HfO2 in Pca21, Ta on Hf's site, charge -2, spin 1/2, about C1 symmetry, nucleus: Ta with 6 O at 2.06 to 2.37 Å, part of the defect and with the most spin
functional: DD-PBE0 on HSE06 geometries
remark: transition-metal guests' couplings missed their lab check; this charge is never the stable one; much of the isotropic part may be the PAW potential's error; the PAW potential made test molecules' isotropic parts too large; the electron may be partly the host's own; the orbital term is left out, and may be large; the isotropic part lacks core polarization
A_iso(¹⁸¹Ta): -282 MHz